AlCuTi6 [P-6m2, hexagonal], V_Ti^0 defect (site 1 of 2), 24-atom cell, from the pure elements by hybrid DFT (HSE06) (remark: doubtful: it includes the strain energy of another functional's geometry) → formation enthalpy 2.01 eV
C2SiV4 [Cmcm, orthorhombic], v_V^0 defect (3-fold site), 42-atom cell, from the pure elements by DFT (PBEsol) → formation enthalpy 3.45 eV